First-principles data

r2SCAN+D3(BJ) run on HKSn [P-1, No. 2], Sn-site As, 1 in 12 finished: energy of substitution = 0.30 eV